Calculated properties

According to PET-MAD-S 1.6 (machine-learned potential), orthorhombic Na₂Li₂AgCl₃Br₂ (Imm2) (remark: doubtful: the cell and its end members may not have kept one structure) has a mixing energy relative to Na₄AgCl₃Br₂ and Li₄AgCl₃Br₂ in the Immm structure of 12.75 meV per atom.